First-principles data

1. α-cristobalite SiO2(101) with 4.9 single silanols per nm², O atom (in Cl3H2HfO3Zr; bonded to H and Hf; accepting an H bond from O) of the adsorbed product of the step Hf-O-H* + ZrCl4 → Hf-O-ZrCl3* + HCl (earlier: HfCl4 binds at O-H and loses Cl as HCl, then H2O replaces the grafted group's Cl with OH, releasing HCl (three times)), coverage 0.61 per nm²: r2SCAN ΔSCF on r2SCAN+rVV10 geometries (remark: its lab check passed, but had no case like this; the product may have lower forms) O 1s binding energy (referenced to the vacuum level of the adsorbate-free surface, calibrated to one measured line) 538.19 eV, O 1s binding energy shift relative to the substrate peak 0.22 eV, O 1s core-level shift excluding final-state screening, relative to the same line of the substrate 0.28 eV, final-state term of ΔEB(O 1s) relative to the substrate peak -0.06 eV
2. O-precovered Mo(110) (θ = 0.5 ML, threefold hollows, 2×1 structure), reaction Mo(CO)6 → Mo(CO)5* + CO*, 1.12 nm² supercell, gas pressure 10 Pa: transition-state theory on r2SCAN+rVV10 (remark: this method missed its lab check on sticking probabilities; no saddle was found) log10 of the site-normalised forward rate (s⁻¹) at 250 °C, reverse step neglected 4.2
3. organosilicate glass (SiCOH) with CH2 as a quarter of its bridges (modelled as Si32C16O48H32), reaction Si-C + HF → Si-F + H-C of one molecule with one Si-C bond, at one 1.86 Å bond picked as typical, with the attacked Si bonded to 2 O and 2 C, and the leaving C to 2 H and 2 Si at angles of 107°, 110° and 115° to the bond: r2SCAN on r2SCAN+rVV10 geometries (remark: not checked against measurements; the glass is a bond-switching model) E(pre-reaction complex) − E(empty glass) − E(free molecule) -0.39 eV
4. Mo(NtBu)2(NMe2)2 adsorbed on Ru(0001), with a quarter layer of O in hcp hollows (2×2), molecularly adsorbed at 0.57 per nm²: r2SCAN+rVV10 (remark: not checked against measurements) adsorbate binding energy Eb (more negative = stronger binding) -3.35 eV
5. tetragonal PbTiO3 with Sr replacing Pb at the 180° domain wall on (100), coherently strained on SrTiO3, defect in the 0 charge state at (0, 0, 0) of the non-polar reference cell, areal defect density on the wall 1/65 Å⁻², flat-wall migration: r2SCAN on r2SCAN+rVV10 geometries (remark: not checked against measurements) energy barrier for the domain wall to step through the defect in the easier direction 0.261 eV, domain-wall step barrier through the defect, harder direction 0.381 eV, overall activation energy for the domain wall to cross the defect, easier direction 0.457 eV, overall energy barrier for the domain wall to pass the defect, harder direction 0.462 eV, activation energy for motion of an equal area of pristine domain wall 0.331 eV
6. amorphous InGaZnO4, In atom (with a share of the trapped electrons; neighbours O at 2.09, 2.20 and 2.22 Å; nearest metal Zn at 2.91 Å; 3.87 Å from the defect) at interstitial H (charge -1; as a hydroxyl; nearest metals Zn at 2.3 Å, Ga at 2.5 Å, Zn at 2.8 Å, Ga at 2.9 Å and Ga at 3.2 Å): LAK ΔSCF on r2SCAN geometries (remark: not checked against measurements; a learned potential made the glass; it may ionize in a larger cell; metals trap two of the electrons, and in HSE06 such forms are almost never as stable as charge +1; includes a lasting rearrangement of the glass; without the cell's charged background, about 0.2 eV higher per unit of positive charge) In 3d BE shift vs. mean In BE of the defect-free film -0.74 eV
7. CoCp(CO)2 adsorbed on bare bixbyite Y2O3(111), molecularly adsorbed at 0.52 per nm²: r2SCAN+rVV10 (remark: not checked against measurements) adsorbate binding energy Eb (more negative = stronger binding) -2.02 eV
8. aqueous cleavage of the Si-N bond of Si(OH)3-N(SiH3)2 (a cluster model of silicon nitride) by water (helped by NH4⁺), 3 additional explicit H₂O, etchant at 1 mol L⁻¹, associative reaction path: PBE0-D3(BJ)/SMD//B3LYP-D4 (remark: this method missed its lab check; in ωB97M-V/SMD it lies below a neighboring minimum, so is no barrier from that side) G(TS2) − ΣG(isolated reactants) for Si–N bond breaking with 2 H transfers at 25 °C 82.3 kJ/mol
9. gas-phase reaction of Ru(C6H6) with CH3CH2I giving the oxidative-addition product Ru(C2H5)(C6H6)I: PW6B95-D3(BJ) on a saddle from the learned potential OrbMol-v2 (remark: not checked against measurements; DFT didn't confirm this saddle; backside and radical paths weren't searched) electronic energy change from the separated reactants to the transition structure on the singlet potential energy surface -40.8 kJ/mol, transition-state electronic energy relative to the separated reactants (triplet path) -49.0 kJ/mol
10. Al in place of Hf paired with a vacancy of O at the 180° domain wall on (010) in polar orthorhombic (Pca21) Hf0.5Zr0.5O2, with the tetragonal pattern kept and the polar layers in register, cations ordered in planes that alternate along c, charge +1, defect at (0, 0, 0) and (0.25, -0.25, -0.25) of the non-polar parent's cell, 3-fold O site, one defect per 53 Å² of wall, wall moving with oxygen staying in its cation tetrahedron: r2SCAN+rVV10 (remark: not checked against measurements) activation energy for motion of an equal area of pristine domain wall 0.141 eV
11. OH/4H-SiC(0001) (one OH on every first-layer Si), reaction O-H* + MoOCl4 → O-MoCl4(OH)*, 0.98 nm² supercell: HSE06-D3(BJ)//r2SCAN+rVV10 (remark: r2SCAN+rVV10 missed its lab check on barriers; a lower path may exist; on the hexagonally stacked one of this polytype's two terraces) transition-state energy relative to the separated reactants 0.75 eV
12. an isolated pair of neutral Ru and In atoms, lowest electronic state found, relative to the separate atoms: scalar-relativistic r2SCAN (remark: not checked against measurements) interatomic potential at 1.4 Å 42.61 eV, interatomic potential at 1.5 Å 27.56 eV, interatomic potential at 1.6 Å 17.57 eV, interatomic potential at 1.8 Å 5.971 eV, interatomic potential at 2 Å 0.864 eV, interatomic potential at 2.2 Å -1.159 eV
13. W (Im-3m), shear displacement of 1/2[1-11] across the (110) slip plane, 3% out-of-plane compression, with work against the resulting constant stress counted in the energy: RPBE on r2SCAN geometries (remark: not checked against measurements) γus (normal relaxation only) 2003 mJ/m²
14. the gas-phase reaction PdMe2(tmeda) → PdMe(tmeda) + Me, tmeda: tetramethylethylenediamine: PBE0-D3(BJ) (remark: not checked against measurements) bond dissociation energy at 298 K (as an enthalpy) 251.0 kJ/mol, entropy of reaction at 298 K and 1 bar 182 J/(mol K)
15. GaAs (F-43m), relaxed [111] tensile loading at a fixed hydrostatic pressure of 8 GPa, with the pressurized crystal as the stress and strain reference: RPBE true stress σ at a tensile strain of 1% 1.42 GPa, true stress σ at a tensile strain of 2.5% 3.51 GPa, true stress σ at a tensile strain of 5% 6.89 GPa, true stress σ at a tensile strain of 7.5% 10.0 GPa, true stress σ at a tensile strain of 10% 12.8 GPa, true stress σ at a tensile strain of 12.5% 15.1 GPa
16. non-polar orthorhombic (Pbcn) Hf0.5Zr0.5O2 with Lu on 3.12% of the cation sites and Ta on 3.12% of the cation sites, stress-free, one quasi-random Hf15Zr15LuTaO64 cell: r2SCAN+rVV10 (remark: not checked against measurements) shortest lattice parameter of the pseudocubic cell 4.952 angstrom, intermediate edge length of the pseudocubic cell 5.206 angstrom, longest pseudocubic lattice parameter 5.693 angstrom
17. reaction Ta(N(CH3)2)2(NH2)* + H* → Ta(N(CH3)2)(NH2)* + HN(CH3)2* on N-terminated ε-TaN(10-11): rev-vdW-DF2 (remark: this method puts whole depositions too far uphill) energy change of the surface reaction, each species adsorbed on its own 0.53 eV
18. the gas-phase reaction ScCl3(NH3) → ScCl3 + NH3: a collision-limit estimate on ωB97M-V//PBE0-D3(BJ) (remark: not checked against measurements) log₁₀ of the upper-bound high-pressure-limit rate coefficient in s⁻¹ at 200 °C 0.2, log₁₀ of the upper-bound high-pressure-limit rate coefficient in s⁻¹ at 300 °C 3.1, log₁₀ of the upper-bound high-pressure-limit rate coefficient in s⁻¹ at 400 °C 5.1
19. α-GeTe, Sb atom occupying a Te lattice site, using elemental reference phases for the atomic chemical potentials: r2SCAN+rVV10 with HSE06 band edges (remark: not checked against measurements) ΔHf (EF = E_VBM + Eg/2) 0.32 eV, favoured charge state with the Fermi energy at the middle of the band gap -1 e
20. an adatom of F on free-standing monolayer 1T-HfS2: r2SCAN+rVV10 with spin–orbit coupling (remark: depends on the cell's size; the same atoms are lower as another defect; one charge is never the lowest in HSE06 (negative U); such values missed their lab check) E(+/0) - E_VBM -0.28 eV, E_CBM - E(+/0) 1.84 eV, (+1/0) transition level referenced to vacuum -6.92 eV
21. gas-phase dissociative electron attachment e⁻ + GaH3(PMe3) → GaH2(PMe3)⁻ + H: r2SCAN-D4//ωB97X-D3(BJ) (remark: not checked against measurements) thermodynamic threshold energy at 0 K 2.72 eV
22. dissociation of V(SiH3)Cl3 into V(SiH3)Cl2 and Cl in the gas phase: CCSD(T)//ωB97X-D3(BJ) (remark: not checked against measurements; some of this molecule's thresholds have a large triples correction) bond dissociation energy at 0 K 3.63 eV
23. SiO2 layer on the (001) surface of silicon, Si atom (bonded to 1 F at 1.59 Å, 1 O at 1.62 Å and 2 Si at 2.32 to 2.33 Å; bonded to the added F; 1.3 Å into the Si from the interface) at a Si dangling bond (backed by two Si and one O) with added F (charge 0; 0.7 Å into the Si from the interface) in a stack: hybrid DFT (HSE06) (remark: one small model of the interface) IAO atomic charge of silicon in the electronic ground state 1.15 e
24. ZnEt2 adsorbed on bare AlN(10-10), molecularly adsorbed at 0.59 per nm²: r2SCAN+rVV10 (remark: not checked against measurements; at best metastable, as a reacted form is lower in r2SCAN+rVV10) adsorbate binding energy Eb (more negative = stronger binding) -2.35 eV
25. F⁻ attack on the germanium model cluster GeF3-GeH3 with Ge–Ge bond rupture in aqueous solution, 3 additional explicit H₂O, etchant at 1 mol L⁻¹, associative reaction path: PBE0-D3(BJ)/SMD//B3LYP-D4 (remark: this method missed its lab check; no saddle was found, so a constrained structure stands in for it; in ωB97M-V/SMD it lies below a neighboring minimum, so is no barrier from that side) G(TS1) − G(separated reactants) for Ge–F formation at 25 °C 35.6 kJ/mol
26. C (Fd-3m), vacancy, total spin moment of 2 μB in the 0 charge state and 3 μB in the -1 charge state, with a metastable structure in the 0 charge state: HISS ΔQ (0/-1) 0.39 amu^½ Å, largest single-atom relaxation between charge states 0 and -1 0.05 angstrom
27. manganese on the Al sublattice at the Σ3 (111)[1-10] symmetric tilt grain boundary in RuAl with the CsCl structure, 6.49 solute atoms/nm²: DFT (LDA) (remark: the solute's site lies off the boundary plane) magnetic moment of the Mn impurity 2.54 μ_B
28. amorphous In-Ga-Zn oxide (In:Ga:Zn = 3:1:2), O atom (neighbours Zn at 1.89 Å (which has 4 O), Zn at 1.99 Å (5 O), In at 2.15 Å (5 O), In at 2.39 Å (4 O); 3.57 Å from the defect) at an O vacancy (charge 0; the missing O was bonded to 2 In and 1 Ga; nearest metals In at 1.7 Å, In at 1.9 Å, Ga at 2.3 Å, In at 3.3 Å and In at 3.7 Å), 1 eV broadening, energy scale calibrated to ZnO's measured peak: LAK with a full core hole on r2SCAN geometries (remark: not checked against measurements; a learned potential made the glass; it may ionize in a larger cell) absolute height of the 1st of 3 peaks in the oxygen K-edge absorption spectrum 1.12 Mb, oxygen K-edge photoabsorption cross section at peak 2 of 3 0.55 Mb, oxygen K-edge X-ray absorption cross section at peak 3 of 3 0.53 Mb
29. bare Cu(111) surface relative to amorphous SiO2 with 4.1 OH nm⁻², initial uptake of trimethylaluminium after the inhibitor acetic acid (100 Pa; a layer with a one-molecule gap in each cell wherever it stays), partial pressure of the precursor: 10 Pa: transition-state theory on r2SCAN+rVV10 (no better than guessing on published processes) (remark: this method missed its lab check on sticking probabilities; first steps on ideal surfaces, not a film's selectivity; one patch of a glass that a learned potential made; the slab has a lower form; this approach missed its lab check on selectivity; uptake on Cu(111) is rough; uptake on SiO2 may be too low) decadic logarithm of the uptake rate ratio r(Cu(111))/r(SiO2) at 150 °C 0.3, decadic logarithm of the uptake rate ratio r(Cu(111))/r(SiO2) at 250 °C 0.6
30. CH2 on H-terminated Si0.5Ge0.5(100)-(2×1), with one H per dimer atom, molecularly adsorbed at 0.82 per nm²: HSE06-D3//r2SCAN+rVV10 (remark: not checked against measurements; one random arrangement of the alloy; at best metastable, as a reacted form is lower in r2SCAN+rVV10; a bond of the surface opens) adsorbate binding energy Eb (more negative = stronger binding) -3.68 eV
31. amorphous Ga2O3, O atom (bonded to 4 Ga; 3.16 Å from the defect) at an O vacancy holding one H (charge +1; as H on metal; the missing O was bonded to 3 Ga; nearest metals Ga at 1.7 Å, Ga at 1.9 Å, Ga at 2.1 Å, Ga at 3.3 Å and Ga at 3.4 Å): HSE06 on r2SCAN geometries (remark: such values missed their lab check; a learned potential made the glass) ¹⁷O C_Q 2.70 MHz
32. gas-phase dissociative ionization e⁻ + Cu(OMe) → Cu⁺ + OCH3 + 2 e⁻: r2SCAN-D4//ωB97X-D3(BJ) (remark: not checked against measurements) thermodynamic threshold energy at 0 K 10.73 eV